* amorphous InGaZnO4 of low density (4.75 g/cm³), O atom (bonded to 4 Zn; 3.66 Å from the defect) at interstitial H (charge -1; as a hydroxyl; nearest metals Zn at 2.3 Å, Ga at 2.3 Å, In at 2.6 Å, In at 2.8 Å and In at 2.8 Å): r²SCAN (remark: not checked against measurements; a learned potential made the glass; it may ionize in a larger cell; metals trap two of the electrons, and in HSE06 such forms are almost never as stable as charge +1; includes a lasting rearrangement of the glass; without the cell's charged background, about 0.2 eV higher per unit of positive charge; with the core hole its sign may differ) initial-state O 1s binding-energy shift (relative to its element's mean in the defect-free film) -0.05 eV, initial-state O 1s binding-energy shift (relative to the same atom without the defect) 0.01 eV
* a-In–Ga–Zn–O with cation ratio In:Ga:Zn = 1:1:2, O atom (bonded to 2 In and 2 Zn; 2.81 Å from the defect) at interstitial H (charge +1; as a hydroxyl; nearest metals In at 2.5 Å, In at 2.6 Å, Zn at 2.7 Å, In at 2.8 Å and Zn at 2.8 Å): r²SCAN (remark: not checked against measurements; a learned potential made the glass; without the cell's charged background, about 0.2 eV higher per unit of positive charge; with the core hole its sign may differ) initial-state O 1s binding-energy shift (relative to its element's mean in the defect-free film) -0.25 eV, initial-state O 1s binding-energy shift (relative to the same atom without the defect) 0.06 eV